First-principles data

Formula & System & Theory & Remark & Log10 of the rate constant of crossing the barrier in s⁻¹ (from the start of the path, 400 °C) & Log10 of the rate constant of crossing the barrier in s⁻¹ (from the start of the path, 600 °C) & Log10 of the rate constant of crossing the barrier in s⁻¹ (from the start of the path, 800 °C) & Log10 of the rate constant of crossing the barrier in s⁻¹ (from the start of the path, 1000 °C) \\
\hline
otherwise H-terminated Si(001)-(2×1) & reaction SiH2Cl* + H* → SiH2* + HCl(g) (elimination from an adsorbed fragment; the group's Cl leaves with the other site's H, and its Si atom bonds to that site) at the two atoms of one dimer (Si-SiH2Cl and Si-H), 2.36 nm² surface cell & transition-state theory on HSE06-D3(BJ)//r2SCAN+rVV10 & not checked against measurements & -6.2 & -1.8 & 1.0 & 2.9 \\